Calculated properties

formula & system & theory & remark & segregation energy from the fifth atomic layer to the top atomic layer, with that site's H gone to the gas as ½ H2 (negative if favourable) [eV] \\
\hline
hydrogen-terminated 4H-SiC(000-1) surface & neutral S atom on C's site, 0.98 nm² supercell & r2SCAN+rVV10 & this method missed its lab check; a state is metallic, and so sensitive to the k-mesh & -2.40 \\
hydrogen-terminated 4H-SiC(0001) surface & neutral N atom on Si's site, 0.98 nm² supercell & RPBE//r2SCAN+rVV10 & r2SCAN+rVV10 missed its lab check; the dopant has lost some of that site's bonds & -2.23 \\
hydrogen-terminated 4H-SiC(000-1) surface & neutral O atom on C's site, 0.98 nm² supercell & r2SCAN+rVV10 & this method missed its lab check; a state is metallic, and so sensitive to the k-mesh; includes a rearrangement of the surface & -1.37 \\